| Formula | System | Functional | Remark | Result |
|---|---|---|---|---|
| one additional Co atom in an amorphous SiOₓ network with x = 1.75 | q = +1 e, averaged over the simulation cells | DFT (r2SCAN) | the glass is a bond-switching model | net spin moment at the start of migration 2 Bohr magnetons; dNN(Co) in the initial state of migration 2.01 Å; strain energy of the amorphous host at the initial state of the hop 0.52 eV |
| Zn_Hf near the a-HfO2/a-In3GaZn2O8 interface | interface 2, depth 2.5 Å into a-HfO2, 7 oxygen neighbors | hybrid DFT (HSE06) | one site in one model | spin-only total magnetic moment of the supercell, charge state 0 0.00 Bohr magnetons; minimum bond length at the Zn atom (Zn–O bond), charge state 0 1.952 Å; intrinsic atomic orbital charge, Zn atom, q = 0 1.52 e |
| W vacancy near the interface of h-BN on monolayer WSe2 | 3.2 Å deep in single-layer WSe2 (interface 2), Se-coordinated site, CN = 6 | HSE06+D3(BJ) | one site in one model; the carrier is trapped on other atoms nearby | spin-only total magnetic moment of the supercell, charge state -3 1 Bohr magnetons; closest Se–Se distance across the vacancy at charge -3 3.22 Å; maximum on-site spin moment from Hirshfeld partitioning, on W, charge state -3 0.41 Bohr magnetons |
| interstitial H atom near the interface of In0.5Ga0.5As strained in-plane to InP(001) | in InP, 7.0 Å from interface 1, +1 charge state attached to 1 P, -1 charge state attached to 1 In | hybrid DFT (HSE06) | one site in one model | spin-only total magnetic moment of the supercell, charge state 0 1 Bohr magnetons; minimum bond length at the H atom (H–P bond), charge state 0 1.455 Å; intrinsic atomic orbital charge, H atom, q = 0 -0.02 e; maximum on-site spin moment from Hirshfeld partitioning, on In, charge state 0 0.34 Bohr magnetons |
| N vacancy near the interface of Al0.5Ga0.5N strained in-plane to the GaN(0001) lattice | Al0.5Ga0.5N side of interface 1, which is the Ga-polar (0001) face of GaN, 3.5 Å in, 2 Al + 2 Ga nearest neighbours | hybrid DFT (HSE06) | one site in one model | spin-only total magnetic moment of the supercell, charge state +2 1 Bohr magnetons; closest Ga–Ga distance across the vacancy at charge +2 3.50 Å; maximum on-site spin moment from Hirshfeld partitioning, on Ga, charge state +2 0.17 Bohr magnetons |
| interstitial O near the a-Al2O3/a-In3GaZn2O8 interface | within amorphous In3GaZn2O8 at 2.8 Å from interface 1, bonding changes from 1 In + 1 O + 1 Zn at charge +2 to 1 Al + 2 In + 1 Zn at charge -2 | hybrid DFT (HSE06) | one site in one model; its depth differs with its charge | spin-only total magnetic moment of the supercell, charge state -2 0.00 Bohr magnetons; minimum bond length at the O atom (O–Al bond), charge state -2 1.740 Å; intrinsic atomic orbital charge, O atom, q = -2 -0.94 e |
| H-decorated V_Ga near the Si3N4/polar-face Al0.25Ga0.75N interface | 3.2 Å deep in Al0.25Ga0.75N, measured from interface 1, its cation face (0001) adjoining Si3N4 | hybrid DFT (HSE06) | one site in one model | spin-only total magnetic moment of the supercell, charge state -2 0.00 Bohr magnetons; minimum bond length at the H atom (H–N bond), charge state -2 1.028 Å; intrinsic atomic orbital charge, H atom, q = -2 0.33 e |
| interstitial H near the GeO2/Ge(001) interface | 2.5 Å into the Ge from interface 2, bonded to 1 O at charge +1, bonded to 1 Ge at charge -1 | hybrid DFT (HSE06) | one site in one model | spin-only total magnetic moment of the supercell, charge state -1 0.00 Bohr magnetons; minimum bond length at the H atom (H–Ge bond), charge state -1 1.527 Å; intrinsic atomic orbital charge, H atom, q = -1 -0.03 e |